Computed values

BaCoO₂ [#152] / r²SCAN+U / stiffness coefficient c11: 132 GPa / stiffness coefficient c12: 75.4 GPa / stiffness coefficient c13: 69.7 GPa / stiffness coefficient c33: 125 GPa / stiffness coefficient c44: 36.6 GPa / stiffness coefficient c14: -1.2 GPa
CrP [#187] / DFT (r2SCAN) / imaginary part of the interband dielectric function at 0.5 eV: 6.4 / imaginary part of the interband dielectric function at 0.75 eV: 7.1 / imaginary part of the interband dielectric function at 1 eV: 9.1 / imaginary part of the interband dielectric function at 1.25 eV: 12 / imaginary part of the interband dielectric function at 1.5 eV: 14 / imaginary part of the interband dielectric function at 2 eV: 19
Mg₂Co [#140] / DFT (r2SCAN) / ⟨q_Bader⟩(Mg): 1.35 e / ⟨q_Bader⟩(Co): -2.71 e
CaNb2N4 [Cmcm] / DFT (r2SCAN) / hole effective mass along a: 0.42 m_0 / c-axis hole effective mass: 0.51 m_0 / m*h,b: 0.91 m_0